{"compound": "In5As2Sb3", "space_group": "C2/m", "method": "optPBE-vdW", "density of states within about 0.4 eV of the Fermi level [states/eV per atom]": 0.500}
{"compound": "Sr4Ir2CdIn3", "space_group": "Cm", "method": "HSE12s", "density of states within about 0.4 eV of the Fermi level [states/eV per atom]": 0.539, "energy of mixing from Sr2IrCd2 and Sr2IrIn2 in the C2/m structure [meV/atom]": 13.07}
{"compound": "NbW3MoC5", "space_group": "P3m1", "system": "neutral C vacancy (site 3 of 5), calculated in a cell of 40 atoms", "method": "r²SCAN", "density of states within about 0.4 eV of the Fermi level [states/eV per atom]": 0.279}
{"compound": "TaMoS3Se", "space_group": "Cm", "system": "I dopant on a S site (site 1 of 3), 1 out of 18", "method": "HSE12s", "density of states within about 0.4 eV of the Fermi level [states/eV per atom]": 0.339}
{"compound": "TaW2", "space_group": "I4/mmm", "system": "Ti dopant on a W site, 1 out of 18", "method": "r²SCAN", "density of states within about 0.4 eV of the Fermi level [states/eV per atom]": 0.585}
{"compound": "A15 Mo3Ge", "space_group": "Pm-3n", "method": "r2SCAN-L", "density of states within about 0.4 eV of the Fermi level [states/eV per atom]": 0.512}
{"compound": "HfIr6Si4", "space_group": "P-6m2", "system": "neutral Ir vacancy (11-fold site), 33-atom cell", "method": "GGA-PBEsol", "density of states within about 0.4 eV of the Fermi level [states/eV per atom]": 0.339}
{"compound": "Co5Se8", "space_group": "F-43m", "method": "HSE", "density of states within about 0.4 eV of the Fermi level [states/eV per atom]": 0.349}
{"compound": "Ca2Ni4InSb3", "space_group": "C222", "system": "La substituting for Ca, 1 in 6", "method": "AM05", "density of states within about 0.4 eV of the Fermi level [states/eV per atom]": 0.582}
{"compound": "A15 V3Sb", "system": "Ga dopant on a Sb site, 1 out of 8", "method": "r2SCAN+SOC", "density of states within about 0.4 eV of the Fermi level [states/eV per atom]": 0.894}
{"compound": "TiMnGaC", "space_group": "P-6m2", "method": "r²SCAN", "density of states within about 0.4 eV of the Fermi level [states/eV per atom]": 0.603, "spin polarisation near the Fermi level [%]": 8.99, "largest spin moment on one atom [μB]": 2.298}
{"compound": "In4Ga3As2Sb5", "space_group": "P1", "system": "neutral In-on-As antisite (next to 4 Ga and 2 In), 28-atom cell", "method": "GAM", "density of states within about 0.4 eV of the Fermi level [states/eV per atom]": 0.471}
{"compound": "MoNi14Ga", "space_group": "P4/mmm", "method": "r²SCAN", "density of states within about 0.4 eV of the Fermi level [states/eV per atom]": 0.998, "spin polarisation near the Fermi level [%]": -56.89, "largest spin moment on one atom [μB]": 0.958}
{"compound": "Ti2RhN", "space_group": "R-3m", "system": "P substituting for N, 1 in 7", "method": "GGA-PBEsol", "density of states within about 0.4 eV of the Fermi level [states/eV per atom]": 0.702}
{"compound": "TaNb2Ge6", "space_group": "C222", "method": "HSE", "density of states within about 0.4 eV of the Fermi level [states/eV per atom]": 0.284}
{"compound": "La3Ga3Ge", "space_group": "Imm2", "system": "neutral Ga vacancy (next to 2 Ga), calculated in a cell of 35 atoms", "method": "GGA-PBEsol", "density of states within about 0.4 eV of the Fermi level [states/eV per atom]": 0.832}
{"compound": "Ta2NbWS8", "space_group": "P-6m2", "system": "neutral antisite Nb on the Ta sublattice, calculated in a cell of 36 atoms", "method": "HSE06+D3(BJ)", "density of states within about 0.4 eV of the Fermi level [states/eV per atom]": 0.428}
{"compound": "HfTiInN", "space_group": "P-3m1", "system": "neutral antisite Ti on the In sublattice, calculated in a cell of 32 atoms", "method": "r2SCAN+SOC", "density of states within about 0.4 eV of the Fermi level [states/eV per atom]": 0.498}
{"compound": "CaPdRuGe2", "space_group": "I-4m2", "system": "Pt dopant on a Pd site, 1 out of 5", "method": "GGA-PBEsol", "density of states within about 0.4 eV of the Fermi level [states/eV per atom]": 0.399}
{"compound": "MnFeAs", "space_group": "F-43m", "system": "Mo dopant on a Mn site, 1 out of 8", "method": "optB86b-vdW", "remark": "doubtful", "density of states within about 0.4 eV of the Fermi level [states/eV per atom]": 0.638, "spin polarisation near the Fermi level [%]": 90.58, "net spin moment of the cell [μB]": 15, "largest spin moment on one atom [μB]": 2.770}
{"compound": "PdPtSn4", "space_group": "P4/mmm", "method": "LAK", "density of states within about 0.4 eV of the Fermi level [states/eV per atom]": 0.382}
{"compound": "Pd3Pb2Te2", "space_group": "Pmmn", "method": "optPBE-vdW", "density of states within about 0.4 eV of the Fermi level [states/eV per atom]": 0.330}
{"compound": "Sr2Rh3CuGa4", "space_group": "P-4m2", "method": "r²SCAN", "density of states within about 0.4 eV of the Fermi level [states/eV per atom]": 0.488}
{"compound": "Ba2In5Al3", "space_group": "C222", "system": "Ga dopant on an Al site (5-fold site), 1 out of 9", "method": "r²SCAN", "density of states within about 0.4 eV of the Fermi level [states/eV per atom]": 0.262}
{"compound": "Rh2PdSb", "space_group": "I4/mmm", "system": "neutral Sb vacancy, calculated in a cell of 32 atoms", "method": "GGA-PBEsol", "density of states within about 0.4 eV of the Fermi level [states/eV per atom]": 1.089}
{"compound": "Pt2NiCu9", "space_group": "Cmmm", "system": "neutral antisite Ni on the Cu sublattice (site 2 of 4), calculated in a cell of 24 atoms", "method": "HSE", "density of states within about 0.4 eV of the Fermi level [states/eV per atom]": 0.343}
{"compound": "δ-AuSn", "system": "Si dopant on a Sn site, 6.25% Si substitution", "method": "MS1", "density of states within about 0.4 eV of the Fermi level [states/eV per atom]": 0.313}
{"compound": "Hf4BC3", "space_group": "Pm-3m", "system": "neutral native Hf interstitial, calculated in a cell of 32 atoms", "method": "rSCAN", "density of states within about 0.4 eV of the Fermi level [states/eV per atom]": 0.152}
{"compound": "TiCoGe", "space_group": "P31m", "system": "Mg dopant on a Co site, 1 out of 9", "method": "HSE", "remark": "doubtful: it relaxed to a cell whose proportions differ from the given one's by over 8%", "density of states within about 0.4 eV of the Fermi level [states/eV per atom]": 0.322, "spin polarisation near the Fermi level [%]": 59.48, "net spin moment of the cell [μB]": 14.05, "largest spin moment on one atom [μB]": 1.750}
{"compound": "PuOsB4", "space_group": "Cmmm", "method": "GGA-PBEsol", "remark": "not the ground state", "density of states within about 0.4 eV of the Fermi level [states/eV per atom]": 0.850, "spin polarisation near the Fermi level [%]": 71.57, "largest spin moment on one atom [μB]": 4.129}
{"compound": "CoPt9Cu2", "space_group": "P4/mmm", "system": "neutral Pt vacancy (site 4 of 4), 48-atom cell", "method": "GAM", "density of states within about 0.4 eV of the Fermi level [states/eV per atom]": 1.079, "spin polarisation near the Fermi level [%]": -25.16, "net spin moment of the cell [μB]": 13.35, "largest spin moment on one atom [μB]": 2.203}
{"compound": "La2FeIr4Ge3", "space_group": "P-4m2", "method": "r²SCAN", "remark": "not the ground state", "density of states within about 0.4 eV of the Fermi level [states/eV per atom]": 0.591, "spin polarisation near the Fermi level [%]": -22.90, "largest spin moment on one atom [μB]": 3.047}